First-principles data

## slab model of the tetragonal HfO2 (101) surface (P42/nmc, free-standing, 6 cation layers), indices referred to a 3.6 × 3.6 × 5.2 Å cell, clean surfaces, 2 La substituting for Hf and 1 O vacancy per 45 Å² surface cell, dopants in the second cation layer from the surface
PBEsol on r2SCAN+rVV10 geometries results
remark: not checked against measurements; the doped film is only metastable
ΔE_sol(La) (hex. La2O3 in, monoclinic HfO2 out): -0.423 eV per La
Δ(E_vac,near − E_vac,far) on doping (faces near to and far from the dopants): -1.26 eV